Relaxed structures from a DFT study of Cr on B's site in BAs (F-43m)

They can include metastable forms and reference structures, such as a clean host or a free molecule. Learned potentials proposed many of the starting structures, and made any amorphous part.

A periodic cell (As128B127Cr, charge -1, net moment 4 μB), relaxed in DD-r2SCAN (10.7% exact exchange):
256
Lattice="-9.5466 9.5466 9.5466 9.5466 -9.5466 9.5466 9.5466 9.5466 -9.5466" pbc="T T T"
As 8.213 8.213 -8.14
B 9.531 7.093 -7.085
B 7.093 9.532 -7.085
As 10.735 8.347 -5.962
As 8.347 10.736 -5.962
As 8.353 5.917 -5.915
As 5.916 8.353 -5.915
B 4.769 4.77 -4.769
B 7.151 7.151 -4.759
B 11.93 7.161 -4.77
B 9.544 9.544 -4.77
B 7.161 11.931 -4.77
B 9.542 4.739 -4.738
B 4.739 9.543 -4.738
As 3.576 3.577 -3.577
As 8.353 3.56 -3.559
As 13.119 3.585 -3.583
As 5.961 5.961 -3.569
As 10.736 5.963 -3.575
As 3.56 8.354 -3.559
As 8.35 8.35 -3.577
As 5.962 10.736 -3.575
As 3.584 13.119 -3.583
B 4.776 2.384 -2.385
B 9.546 2.375 -2.374
B 14.309 2.397 -2.391
B 2.383 4.777 -2.385
B 7.159 4.768 -2.379
B 11.928 4.777 -2.384
B 4.768 7.16 -2.379
B 9.544 7.16 -2.384
B 2.375 9.546 -2.374
B 7.159 9.545 -2.384
B 4.777 11.928 -2.384
B 2.396 14.31 -2.391
As 8.353 1.188 -1.188
As 13.127 1.196 -1.193
As 5.967 3.579 -1.19
As 10.739 3.579 -1.19
As 3.579 5.967 -1.19
As 8.352 5.966 -1.191
As 1.187 8.354 -1.188
As 5.966 8.353 -1.191
As 3.578 10.739 -1.19
As 1.195 13.127 -1.193
B 9.547 -0.001 -0.001
B 14.32 0.004 0.004
B 2.403 2.403 0.003
B 7.159 2.386 0.002
B 11.933 2.387 0
B 4.783 4.783 0.003
B 9.546 4.773 0.002
B 2.385 7.16 0.002
B 7.162 7.163 0.003
B 4.773 9.546 0.002
B 9.545 9.546 0.001
B 2.386 11.933 0
B 0.003 14.32 0.004
As 8.353 -1.188 1.188
As 13.127 -1.194 1.196
As 5.965 1.193 1.193
As 10.74 1.19 1.191
As 15.516 1.194 1.194
As 3.593 3.593 1.188
As 8.353 3.58 1.194
As 13.123 3.583 1.192
As 1.193 5.966 1.193
As 5.972 5.972 1.194
As 10.738 5.969 1.194
As -1.189 8.354 1.188
As 3.579 8.353 1.194
As 8.354 8.354 1.195
As 1.19 10.74 1.191
As 5.968 10.738 1.194
As -1.194 13.127 1.196
As 3.583 13.124 1.192
As 1.193 15.516 1.194
As 1.25 1.251 1.251
B 4.776 -2.385 2.384
B 9.546 -2.375 2.375
B 14.309 -2.391 2.397
B 2.403 0.003 2.404
B 7.159 0.002 2.386
B 11.933 0 2.387
B 0.002 2.403 2.404
B 4.773 2.388 2.388
B 9.547 2.38 2.381
B 14.319 2.384 2.384
B -2.386 4.777 2.384
B 2.387 4.774 2.388
B 7.161 4.776 2.389
B 11.932 4.771 2.383
B 0.002 7.16 2.386
B 4.775 7.161 2.389
B 9.546 7.161 2.388
B -2.375 9.546 2.375
B 2.38 9.547 2.381
B 7.16 9.547 2.388
B -0.001 11.933 2.387
B 4.77 11.932 2.383
B -2.392 14.31 2.397
B 2.384 14.319 2.384
As 3.576 -3.577 3.577
As 8.353 -3.56 3.561
As 13.119 -3.584 3.585
As 5.967 -1.19 3.58
As 10.739 -1.191 3.579
As 3.593 1.188 3.593
As 8.353 1.194 3.58
As 13.123 1.191 3.584
As -3.577 3.577 3.577
As 1.187 3.593 3.593
As 5.967 3.582 3.582
As 10.739 3.569 3.569
As -1.191 5.967 3.58
As 3.581 5.968 3.582
As 8.355 5.967 3.582
As -3.56 8.354 3.561
As 1.194 8.353 3.58
As 5.966 8.355 3.582
As -1.191 10.739 3.579
As 3.569 10.74 3.569
As -3.584 13.119 3.585
As 1.191 13.124 3.584
B 9.542 -4.739 4.74
B -4.739 9.543 4.74
B 4.769 -4.769 4.77
B 7.159 -2.379 4.769
B 11.928 -2.384 4.778
B 4.783 0.003 4.784
B 9.545 0.002 4.774
B 2.387 2.388 4.774
B 7.161 2.388 4.776
B 11.932 2.383 4.771
B -4.77 4.77 4.77
B 0.002 4.783 4.784
B 4.777 4.777 4.778
B 9.551 4.754 4.755
B -2.38 7.16 4.769
B 2.388 7.161 4.776
B 7.167 7.168 4.781
B 0.001 9.546 4.774
B 4.754 9.552 4.755
B -2.385 11.928 4.778
B 2.383 11.932 4.771
As 8.353 -5.915 5.917
As 10.744 5.938 5.939
As -5.916 8.353 5.917
As 5.938 10.745 5.938
As 5.961 -3.569 5.962
As 10.736 -3.576 5.963
As 3.579 -1.19 5.968
As 8.352 -1.191 5.967
As 1.193 1.193 5.966
As 5.972 1.194 5.972
As 10.738 1.194 5.969
As -1.191 3.579 5.968
As 3.581 3.582 5.968
As 8.355 3.582 5.967
As -3.57 5.961 5.962
As 1.194 5.972 5.972
As 5.972 5.973 5.973
As -1.191 8.353 5.967
As 3.582 8.355 5.967
As 8.363 8.364 5.977
As -3.576 10.736 5.963
As 1.193 10.738 5.969
B 9.531 -7.085 7.094
B 9.576 7.129 7.129
B -7.086 9.532 7.094
B 7.128 9.577 7.129
B 7.151 -4.759 7.151
B 4.768 -2.379 7.16
B 9.544 -2.384 7.16
B 2.385 0.002 7.16
B 7.162 0.002 7.163
B 0.002 2.386 7.16
B 4.775 2.388 7.162
B 9.546 2.388 7.161
B -2.38 4.768 7.16
B 2.388 4.776 7.162
B 7.167 4.781 7.168
B -4.76 7.151 7.151
B 0.002 7.163 7.163
B 4.78 7.168 7.168
B -2.385 9.545 7.16
B 2.388 9.547 7.161
As 8.213 -8.14 8.214
As -8.141 8.214 8.214
As 10.735 -5.963 8.348
As -5.963 10.736 8.348
As 5.916 -5.915 8.354
As 3.56 -3.56 8.354
As 8.35 -3.577 8.351
As 1.187 -1.188 8.354
As 5.966 -1.191 8.353
As -1.189 1.188 8.354
As 3.579 1.194 8.353
As 8.354 1.195 8.354
As -3.56 3.56 8.354
As 1.194 3.58 8.353
As 5.966 3.582 8.355
As -5.916 5.917 8.354
As -1.191 5.966 8.353
As 3.582 5.967 8.355
As 8.363 5.977 8.364
As -3.578 8.35 8.351
As 1.194 8.354 8.354
As 5.976 8.364 8.364
Cr 9.443 9.444 9.445
B 7.093 -7.085 9.532
B 9.544 -4.77 9.545
B 4.739 -4.739 9.543
B 2.375 -2.375 9.547
B 7.159 -2.384 9.545
B 4.773 0.002 9.546
B 9.545 0.001 9.546
B -2.375 2.375 9.547
B 2.38 2.38 9.548
B 7.16 2.388 9.547
B -4.739 4.739 9.543
B 0.001 4.773 9.546
B -7.086 7.093 9.532
B -2.385 7.16 9.545
B 2.388 7.161 9.547
B -4.771 9.544 9.545
B 4.754 4.754 9.552
B 7.128 7.129 9.577
As 8.347 -5.963 10.736
As 5.962 -3.576 10.736
As 3.578 -1.191 10.739
As 1.19 1.19 10.741
As 5.968 1.194 10.738
As -1.191 3.579 10.739
As 3.569 3.569 10.74
As 5.938 5.938 10.745
As -3.576 5.963 10.736
As 1.193 5.969 10.738
As -5.963 8.347 10.736
B 4.777 -2.384 11.929
B 2.386 0 11.933
B -0.001 2.387 11.933
B 4.77 2.383 11.933
B -2.385 4.777 11.929
B 2.383 4.771 11.933
As 3.584 -3.584 13.12
As 1.195 -1.194 13.127
As -1.194 1.196 13.127
As 3.583 1.191 13.124
As -3.584 3.585 13.12
As 1.191 3.583 13.124
B 2.396 -2.391 14.31
B 0.003 0.004 14.32
B -2.392 2.397 14.31
B 2.384 2.384 14.32
As 1.193 1.194 15.517

A periodic cell (As128B127Cr, charge +1, net moment 2 μB), relaxed in r2SCAN:
256
Lattice="-9.569 9.569 9.569 9.569 -9.569 9.569 9.569 9.569 -9.569" pbc="T T T"
As 8.238 8.24 -8.239
B 9.577 7.134 -7.134
B 7.133 9.578 -7.134
As 8.366 5.95 -5.95
As 5.949 8.368 -5.95
B 4.783 4.784 -4.783
B 9.572 4.767 -4.767
B 7.173 7.174 -4.775
B 4.766 9.573 -4.767
As 3.587 3.588 -3.587
As 8.372 3.579 -3.579
As 13.15 3.592 -3.591
As 5.976 5.977 -3.582
As 10.763 5.978 -3.583
As 3.578 8.373 -3.579
As 8.37 8.371 -3.583
As 5.977 10.764 -3.583
As 3.59 13.151 -3.591
B 4.79 2.395 -2.394
B 9.569 2.388 -2.387
B 14.344 2.395 -2.395
B 2.394 4.791 -2.395
B 7.178 4.784 -2.39
B 11.958 4.785 -2.389
B 4.783 7.179 -2.39
B 9.568 7.176 -2.39
B 2.386 9.57 -2.387
B 7.175 9.569 -2.39
B 4.784 11.96 -2.389
B 2.394 14.345 -2.395
As 3.601 1.197 -1.197
As 8.372 1.194 -1.194
As 13.151 1.198 -1.197
As 1.196 3.602 -1.197
As 5.984 3.591 -1.195
As 10.763 3.588 -1.195
As 3.589 5.985 -1.195
As 8.373 5.981 -1.194
As 1.193 8.374 -1.194
As 5.98 8.374 -1.194
As 3.587 10.764 -1.195
As 1.196 13.152 -1.197
Cr -0.001 0 0
B 4.791 0 0
B 9.568 0 0
B 14.344 0 0
B 2.434 2.435 -0.009
B 7.178 2.393 0
B 11.958 2.393 0.001
B -0.001 4.792 0
B 4.801 4.802 -0.003
B 9.568 4.785 0
B 2.392 7.179 0
B 7.18 7.181 -0.001
B -0.001 9.569 0
B 4.783 9.569 0
B 2.392 11.959 0.001
B -0.001 14.346 0
As 3.601 -1.197 1.197
As 8.372 -1.194 1.195
As 13.151 -1.197 1.198
As 5.985 1.197 1.198
As 10.763 1.194 1.195
As 15.535 1.197 1.197
As -1.198 3.602 1.197
As 3.618 3.619 1.202
As 8.373 3.588 1.196
As 13.152 3.591 1.196
As 1.196 5.986 1.198
As 5.988 5.99 1.197
As 10.763 5.981 1.195
As -1.195 8.374 1.195
As 3.587 8.374 1.195
As 8.373 8.375 1.196
As 1.193 10.764 1.195
As 5.98 10.764 1.195
As -1.199 13.152 1.198
As 3.589 13.153 1.196
As 1.196 15.536 1.197
As 1.328 1.33 1.33
B 4.79 -2.395 2.395
B 9.569 -2.388 2.388
B 14.344 -2.395 2.395
B 2.434 -0.009 2.435
B 7.178 0 2.393
B 11.958 0 2.393
B -0.01 2.435 2.435
B 4.792 2.395 2.395
B 9.567 2.388 2.388
B 14.346 2.395 2.395
B -2.396 4.791 2.395
B 2.394 4.793 2.395
B 7.177 4.785 2.39
B 11.957 4.784 2.391
B -0.001 7.179 2.393
B 4.784 7.178 2.39
B 9.568 7.176 2.39
B -2.389 9.57 2.388
B 2.386 9.568 2.388
B 7.175 9.569 2.39
B -0.001 11.959 2.393
B 4.783 11.959 2.391
B -2.396 14.345 2.395
B 2.394 14.347 2.395
As 3.587 -3.588 3.588
As 8.372 -3.579 3.58
As 13.15 -3.592 3.592
As 1.196 -1.197 3.602
As 5.984 -1.195 3.591
As 10.763 -1.195 3.588
As -1.198 1.197 3.602
As 3.618 1.201 3.619
As 8.373 1.195 3.588
As 13.152 1.195 3.591
As -3.589 3.588 3.588
As 1.2 3.619 3.619
As 5.985 3.592 3.592
As 10.764 3.579 3.58
As -1.196 5.985 3.591
As 3.59 5.987 3.592
As 8.373 5.978 3.584
As -3.58 8.373 3.58
As 1.194 8.374 3.588
As 5.977 8.374 3.584
As -1.196 10.764 3.588
As 3.578 10.765 3.58
As -3.593 13.151 3.592
As 1.194 13.153 3.591
B 4.783 -4.784 4.784
B 9.572 -4.767 4.768
B 2.394 -2.395 4.791
B 7.178 -2.39 4.784
B 11.958 -2.39 4.786
B -0.001 0 4.793
B 4.801 -0.004 4.802
B 9.568 0 4.785
B -2.396 2.395 4.791
B 2.394 2.395 4.794
B 7.177 2.39 4.786
B 11.957 2.391 4.784
B -4.785 4.784 4.784
B -0.005 4.802 4.802
B 4.784 4.785 4.786
B 9.564 4.767 4.768
B -2.392 7.179 4.784
B 2.388 7.178 4.786
B 7.173 7.174 4.779
B -4.768 9.573 4.768
B -0.001 9.569 4.785
B 4.766 9.565 4.768
B -2.391 11.96 4.786
B 2.389 11.959 4.784
As 8.366 -5.95 5.95
As 5.976 -3.582 5.978
As 10.763 -3.584 5.979
As 3.589 -1.195 5.986
As 8.373 -1.195 5.982
As 1.196 1.197 5.986
As 5.988 1.196 5.99
As 10.763 1.195 5.982
As -1.196 3.591 5.986
As 3.59 3.592 5.987
As 8.372 3.584 5.979
As -3.584 5.977 5.978
As 1.195 5.99 5.99
As 5.98 5.981 5.982
As 10.769 5.95 5.95
As -5.951 8.368 5.95
As -1.196 8.374 5.982
As 3.583 8.374 5.979
As 8.371 8.372 5.968
As -3.585 10.764 5.979
As 1.194 10.764 5.982
As 5.949 10.77 5.95
B 9.577 -7.134 7.135
B 9.559 7.134 7.135
B -7.135 9.578 7.135
B 7.133 9.56 7.135
B 7.173 -4.776 7.174
B 4.783 -2.39 7.18
B 9.568 -2.39 7.177
B 2.392 0 7.179
B 7.18 -0.001 7.182
B -0.001 2.393 7.179
B 4.784 2.39 7.179
B 9.568 2.39 7.177
B -2.392 4.784 7.18
B 2.388 4.785 7.179
B 7.173 4.778 7.174
B -4.777 7.174 7.174
B -0.002 7.181 7.182
B 4.777 7.174 7.174
B -2.391 9.569 7.177
B 2.389 9.569 7.177
As 8.238 -8.24 8.24
As -8.241 8.239 8.24
As 5.949 -5.95 8.368
As 3.578 -3.579 8.373
As 8.37 -3.583 8.372
As 1.193 -1.194 8.374
As 5.98 -1.195 8.374
As -1.195 1.194 8.374
As 3.587 1.195 8.375
As 8.373 1.195 8.375
As -3.58 3.579 8.373
As 1.194 3.588 8.374
As 5.977 3.584 8.374
As -5.951 5.95 8.368
As -1.196 5.981 8.374
As 3.583 5.978 8.374
As 8.371 5.967 8.372
As -3.584 8.372 8.372
As 1.194 8.375 8.375
As 5.966 8.372 8.372
B 7.133 -7.134 9.578
B 4.766 -4.767 9.573
B 2.386 -2.387 9.57
B 7.175 -2.39 9.57
B -0.001 0 9.569
B 4.783 0 9.569
B -2.389 2.388 9.57
B 2.386 2.388 9.568
B 7.175 2.39 9.569
B -4.768 4.767 9.573
B -0.001 4.784 9.569
B 4.766 4.767 9.566
B -7.135 7.134 9.579
B 7.133 7.134 9.56
B -2.391 7.176 9.57
B 2.389 7.176 9.569
As 5.977 -3.584 10.765
As 3.587 -1.195 10.764
As 1.193 1.194 10.765
As 5.98 1.195 10.765
As -1.196 3.588 10.764
As 3.578 3.579 10.766
As -3.585 5.978 10.765
As 1.194 5.981 10.764
As 5.949 5.95 10.771
B 4.784 -2.39 11.96
B 2.392 0 11.959
B -0.001 2.393 11.959
B 4.783 2.391 11.959
B -2.391 4.785 11.96
B 2.389 4.784 11.959
As 3.59 -3.592 13.152
As 1.196 -1.197 13.153
As -1.199 1.197 13.153
As 3.589 1.195 13.153
As -3.593 3.592 13.152
As 1.194 3.591 13.153
B 2.394 -2.395 14.345
B -0.001 0 14.346
B -2.396 2.395 14.345
B 2.394 2.395 14.348
As 1.196 1.197 15.537

A periodic cell (As128B127Cr, net moment 3 μB), relaxed in r2SCAN:
256
Lattice="-9.569 9.569 9.569 9.569 -9.569 9.569 9.569 9.569 -9.569" pbc="T T T"
B 4.782 4.782 -4.783
B 7.171 7.171 -4.779
As 3.588 3.589 -3.586
As 8.373 3.577 -3.578
As 13.153 3.591 -3.591
As 5.977 5.978 -3.584
As 10.763 5.981 -3.592
As 8.372 8.372 -3.592
As 5.981 10.764 -3.592
As 3.59 13.154 -3.591
B 4.795 2.397 -2.395
B 9.569 2.386 -2.386
B 14.347 2.394 -2.393
B 2.397 4.796 -2.395
B 7.182 4.785 -2.392
B 11.959 4.788 -2.394
B 4.785 7.182 -2.392
B 9.57 7.178 -2.396
B 2.386 9.57 -2.386
B 7.178 9.57 -2.396
B 4.787 11.96 -2.394
B 2.394 14.348 -2.393
As 3.605 1.208 -1.196
As 8.374 1.194 -1.193
As 13.153 1.196 -1.196
As 1.208 3.605 -1.196
As 5.99 3.597 -1.195
As 10.764 3.589 -1.197
As 3.596 5.991 -1.195
As 8.377 5.985 -1.197
As 1.193 8.374 -1.193
As 5.984 8.377 -1.197
As 3.589 10.765 -1.197
As 1.196 13.154 -1.196
B 4.792 0.005 -0.001
B 9.568 0 0.002
B 7.181 2.395 0
B 11.959 2.393 0
B 2.498 2.498 -0.007
B 0.004 4.793 -0.001
B 4.829 4.83 -0.001
B 9.57 4.787 -0.001
B 2.395 7.182 0
B 7.192 7.192 -0.001
B -0.001 9.569 0.002
B 4.786 9.571 -0.001
B 2.393 11.96 0
Cr 0 0 0.19
As 3.597 -1.191 1.194
As 8.373 -1.196 1.195
As 5.987 1.2 1.198
As 10.764 1.196 1.195
As 15.54 1.191 1.194
As -1.192 3.597 1.194
As 8.376 3.591 1.196
As 13.154 3.59 1.196
As 3.657 3.658 1.196
As 1.2 5.987 1.198
As 6.007 6.007 1.196
As 10.765 5.982 1.196
As -1.196 8.373 1.195
As 3.59 8.376 1.196
As 8.379 8.38 1.197
As 1.195 10.765 1.195
As 5.982 10.765 1.196
As 3.59 13.154 1.196
As 1.191 15.541 1.194
As 1.413 1.413 1.299
B 4.787 -2.391 2.39
B 9.568 -2.39 2.389
B 2.442 0.017 2.422
B 7.179 0 2.392
B 11.958 0 2.392
B 16.695 -0.017 2.422
B 0.016 2.443 2.422
B 4.801 2.405 2.395
B 9.569 2.39 2.389
B 14.349 2.391 2.39
B -2.391 4.788 2.39
B 2.404 4.802 2.395
B 7.184 4.791 2.392
B 11.959 4.784 2.392
B 0 7.179 2.392
B 4.791 7.185 2.392
B 9.571 7.178 2.393
B -2.39 9.568 2.389
B 2.389 9.57 2.389
B 7.178 9.571 2.393
B -0.001 11.958 2.392
B 4.784 11.96 2.392
B 2.39 14.35 2.39
B -0.017 16.695 2.422
As 8.372 -3.582 3.583
As 13.145 -3.595 3.593
As 1.187 -1.188 3.574
As 5.984 -1.195 3.59
As 10.763 -1.195 3.588
As 15.512 -1.203 3.618
As -1.188 1.188 3.574
As 3.624 1.203 3.618
As 8.374 1.195 3.588
As 13.153 1.195 3.59
As 1.202 3.625 3.618
As 5.991 3.595 3.593
As 10.764 3.582 3.583
As -1.196 5.985 3.59
As 3.594 5.992 3.593
As 8.376 5.981 3.589
As -3.583 8.373 3.583
As 1.195 8.375 3.588
As 5.981 8.377 3.589
As -1.196 10.763 3.588
As 3.582 10.765 3.583
As 1.194 13.153 3.59
As -1.204 15.513 3.618
B 4.782 -4.782 4.782
B 9.568 -4.772 4.774
B 2.387 -2.388 4.774
B 7.178 -2.391 4.784
B 11.956 -2.39 4.786
B -0.001 0 4.78
B 4.806 0.001 4.802
B 9.568 0 4.785
B 14.331 -0.001 4.802
B -2.389 2.388 4.774
B 2.397 2.398 4.79
B 7.181 2.39 4.786
B 11.959 2.391 4.784
B -4.783 4.782 4.782
B 0.001 4.806 4.802
B 4.786 4.787 4.786
B 9.569 4.772 4.774
B -2.392 7.178 4.784
B 2.39 7.182 4.786
B 7.176 7.177 4.784
B -4.772 9.569 4.774
B -0.001 9.569 4.785
B 4.771 9.569 4.774
B -2.391 11.956 4.786
B 2.39 11.96 4.784
B -0.002 14.332 4.802
As 8.373 -5.959 5.964
As 5.978 -3.585 5.978
As 10.764 -3.583 5.979
As 3.587 -1.195 5.977
As 8.373 -1.195 5.981
As 13.145 -1.195 5.991
As 1.196 1.197 5.977
As 5.991 1.195 5.991
As 10.764 1.195 5.981
As -1.195 3.588 5.977
As 3.591 3.591 5.985
As 8.373 3.583 5.979
As -3.586 5.978 5.978
As 1.194 5.992 5.991
As 5.98 5.98 5.983
As 10.763 5.959 5.964
As -5.96 8.374 5.964
As -1.196 8.374 5.981
As 3.582 8.374 5.979
As 8.371 8.371 5.98
As -3.584 10.764 5.979
As 1.195 10.764 5.981
As 5.958 10.764 5.964
B 9.573 -7.146 7.154
B 7.174 -4.779 7.176
B 4.781 -2.391 7.175
B 9.568 -2.39 7.177
B 2.39 -0.002 7.173
B 7.182 -0.001 7.183
B -0.002 2.391 7.173
B 4.783 2.386 7.177
B 9.569 2.39 7.177
B -2.391 4.781 7.175
B 2.386 4.784 7.177
B 7.171 4.773 7.174
B 9.564 7.146 7.154
B -4.78 7.175 7.176
B -0.001 7.183 7.183
B 4.773 7.172 7.174
B -7.147 9.574 7.154
B -2.391 9.569 7.177
B 2.389 9.569 7.177
B 7.146 9.564 7.154
As 5.961 -5.962 8.373
As 3.581 -3.582 8.372
As 8.372 -3.585 8.373
As 1.194 -1.195 8.371
As 5.979 -1.196 8.372
As -1.195 1.195 8.371
As 3.584 1.192 8.372
As 8.374 1.195 8.376
As -3.582 3.582 8.372
As 1.191 3.584 8.372
As 5.971 3.578 8.374
As -5.963 5.962 8.373
As -1.197 5.979 8.372
As 3.577 5.972 8.374
As 8.36 5.963 8.373
As -3.585 8.372 8.373
As 1.194 8.375 8.376
As 5.963 8.361 8.373
B 7.152 -7.153 9.568
B 4.772 -4.773 9.57
B 2.388 -2.389 9.568
B 7.175 -2.391 9.569
B -0.001 0 9.568
B 4.782 -0.002 9.568
B -2.389 2.388 9.568
B 2.376 2.376 9.568
B 7.173 2.387 9.569
B 4.738 4.739 9.568
B -4.773 4.772 9.569
B -0.003 4.782 9.568
B 9.563 4.776 9.568
B 7.07 7.071 9.562
B -7.153 7.153 9.568
B -2.391 7.175 9.569
B 2.387 7.174 9.569
B 4.776 9.564 9.568
As 5.978 -3.586 10.765
As 3.586 -1.196 10.765
As 1.189 1.189 10.766
As 5.978 1.192 10.765
As -1.197 3.587 10.765
As 3.561 3.562 10.765
As 8.368 3.582 10.767
As 5.911 5.911 10.765
As -3.586 5.979 10.765
As 1.192 5.978 10.765
As 3.581 8.369 10.767
As 8.155 8.156 10.868
B 4.784 -2.391 11.961
B 2.39 -0.002 11.962
B -0.003 2.39 11.962
B 4.777 2.384 11.961
B -2.392 4.784 11.961
B 2.384 4.778 11.961
B 7.163 4.767 11.964
B 4.767 7.164 11.964
As 5.982 -5.983 13.152
As 3.589 -3.59 13.156
As 1.196 -1.197 13.159
As -1.197 1.197 13.159
As 3.587 1.192 13.158
As -3.59 3.59 13.156
As 1.192 3.588 13.158
As 5.974 3.577 13.162
As -5.983 5.982 13.152
B 2.393 -2.394 14.354
B -0.001 0 14.355
B -2.394 2.394 14.354
B 2.391 2.392 14.353
As 1.197 1.198 15.549
As 1.273 -1.274 17.851
As -1.274 1.274 17.851
